Simulation summary

## clean W(110) + 3.5 H/nm², recoil ejection of W from the surface, kick along the outward normal to the W atom, which has 10 W-W and 1 W-H bonds to the surface and lies 1.06 Å below the highest atom, 0.85 nm² cell at 0 K
r²SCAN results
average W–W bond distance to the substrate before the kick: 2.89 angstrom
initial length of the W–H bond to the surface: 2.04 angstrom
net Bader charge of the kicked tungsten atom prior to recoil: 0.07 e
average QTAIM charge of the H atoms directly bonded to it before the impulse: -0.45 e
average QTAIM charge of the W atoms directly bonded to it before the impulse: 0.05 e